First-principles data

With the study of adsorption in HSE06 (starting from r²SCAN's structures), we obtain for the (110) facet of Al2GeS (space group I-42d) an E_ads(H) from HSE06 of -0.11 eV.

With the study of adsorption in HSE06 (starting from r²SCAN's structures), we obtain for the (310) facet of Bi2GeO5 (space group Cmc21) an E_ads(H) from HSE06 of -0.46 eV.

With the study of adsorption in HSE06 (starting from r²SCAN's structures), we obtain for the (31-1) surface of Sm2W2C3 (space group C2/m) an E_ads(H) from HSE06 of -1.16 eV.

Calculations on the (001) facet of Zr23S32 (space group P1) with the study of adsorption in HSE06 (starting from r²SCAN's structures) (remark: on one of two sides that nearly tie) yield an E_ads(H) from HSE06 of 0.11 eV.

Calculations on the (010) facet of Zr2Ni2Si3 (space group Cmcm) with the study of adsorption in HSE06 (starting from r²SCAN's structures) yield an E_ads(H) from HSE06 of -0.03 eV, an adsorption energy E_ads of CO calculated with the HSE06 hybrid functional of -1.214 eV and a HSE06-calculated ΔE_H* − ΔE_CO* of 1.19 eV.

With the study of adsorption in HSE06 (starting from r²SCAN+rVV10's structures), we obtain for the (001) surface of ScSbS3 (space group Pnma) (slab: large) an E_ads(H) from HSE06 of 1.03 eV.

With the study of adsorption in HSE06 (starting from r²SCAN's structures), we obtain for the (210) facet of NbCoB2 (space group Pnma) an E_ads(H) from HSE06 of -1.00 eV.

With the study of adsorption in HSE06 (starting from r²SCAN's structures), we obtain for the (100) surface of CuZr2S4 (space group Fd-3m) (remark: on one of two sides that nearly tie) an E_ads(H) from HSE06 of 0.44 eV.

With the study of adsorption in HSE06 (starting from r²SCAN's structures), we obtain for the (100) facet of DyFeO3 orthoferrite an E_ads(H) from HSE06 of -0.80 eV.

Calculations on the (101) facet of CuPS3 (space group P42/mnm) with the study of adsorption in HSE06 (starting from r²SCAN+rVV10's structures) yield an E_ads(H) from HSE06 of 0.96 eV.

Calculations on the (10-10) facet of NiCuSb2 (space group P-3m1) with the study of adsorption in HSE06 (starting from r²SCAN's structures) yield an E_ads(H) from HSE06 of 0.094 eV, an adsorption energy E_ads of CO calculated with the HSE06 hybrid functional of -0.44 eV and a HSE06-calculated ΔE_H* − ΔE_CO* of 0.53 eV.

Calculations on the (10-10) surface of Os2B3 (space group P63/mmc) with the study of adsorption in HSE06 (starting from r²SCAN's structures) yield an E_ads(H) from HSE06 of -0.825 eV, an adsorption energy E_ads of CO calculated with the HSE06 hybrid functional of -2.52 eV and a HSE06-calculated ΔE_H* − ΔE_CO* of 1.69 eV.

Calculations on the (111) facet of Zr4Zn2S (space group Fd-3m) with the study of adsorption in HSE06 (starting from r²SCAN's structures) yield an E_ads(H) from HSE06 of -1.28 eV, an E_ads(N) from HSE06 of -2.76 eV and a difference in adsorption energies (H minus N) at the HSE06 level of 1.49 eV.

Calculations on the (010) facet of Ir6ZnAl5 (space group Cmmm) with the study of adsorption in HSE06 (starting from r²SCAN's structures) (remark: on one of two sides that nearly tie) yield an E_ads(H) from HSE06 of -0.72 eV, an E_ads(S) from HSE06 of -1.489 eV and a difference in adsorption energies (H minus S) at the HSE06 level of 0.77 eV.

With the study of adsorption in HSE06 (starting from r²SCAN+rVV10's structures), we obtain for the (11-20) surface of TlGe3SbTe5 (space group R3m) (remark: at this coverage) an E_ads(H) from HSE06 of 0.53 eV.

With the study of adsorption in HSE06 (starting from r²SCAN's structures), we obtain for the (11-21) facet of NbCrSi (space group P-62m) an E_ads(H) from HSE06 of -1.04 eV, an E_ads(S) from HSE06 of -2.50 eV and a difference in adsorption energies (H minus S) at the HSE06 level of 1.46 eV.

With the study of adsorption in HSE06 (starting from r²SCAN's structures), we obtain for the (100) surface of Hf5ZrOs4 (space group P4/mmm) (remark: on one of two sides that nearly tie) an E_ads(H) from HSE06 of -1.062 eV.

Calculations on the (001) facet of ordered FeGe0.5Si0.5 (space group P4/mmm) with the study of adsorption in HSE06 (starting from r²SCAN's structures) yield an E_ads(H) from HSE06 of -0.28 eV.

With the study of adsorption in HSE06 (starting from r²SCAN's structures), we obtain for the (110) facet of TiTa3 (space group Fm-3m) an E_ads(H) from HSE06 of -1.18 eV.

With the study of adsorption in HSE06 (starting from r²SCAN's structures), we obtain for the (112) facet of LiCu3 (space group I4/mmm) an E_ads(H) from HSE06 of -0.54 eV, an E_ads(S) from HSE06 of -1.59 eV and a difference in adsorption energies (H minus S) at the HSE06 level of 1.04 eV.

Calculations on the (102) surface of MgBeTe2 (space group I-42d) with the study of adsorption in HSE06 (starting from r²SCAN+rVV10's structures) yield an E_ads(H) from HSE06 of 1.24 eV.

Calculations on the (301) surface of La2MgRu2 (space group P4/mbm) with the study of adsorption in HSE06 (starting from r²SCAN's structures) (remark: on one of two sides that nearly tie) yield an E_ads(H) from HSE06 of -1.009 eV.

Calculations on the (110) facet of BaCu2Zn3 (space group Cmcm) with the study of adsorption in HSE06 (starting from r²SCAN+rVV10's structures) yield an E_ads(H) from HSE06 of -0.508 eV.

Calculations on the (010) surface of MgZn3O4 (space group Pmn21) with the study of adsorption in HSE06 (starting from r²SCAN's structures) (remark: at this coverage) yield an E_ads(H) from HSE06 of 0.32 eV.